Calculated properties

Cl8CsMnPb2 (space group P-1, no. 2) was studied in r2SCAN+U+rVV10, where its Vzz at the Mn nucleus equals -2.63 ×10²¹ V/m², its ηQ(Mn) equals 0.17, its absolute value of eQV_zz/h at the manganese nucleus equals 21.0 MHz and its highest Mn NQR frequency equals 6.26 MHz.
Within r2SCAN meta-GGA, Ni2PRh4Sc2 (space group I4/mmm, no. 139) is found to have a shear modulus μ of 48.3 GPa, a Young's modulus of 134 GPa, a Poisson ratio (ν) of 0.38, a mass per unit volume of 8.32 g/cm^3, a bulk modulus of elasticity of 189 GPa and an AU of 0.50.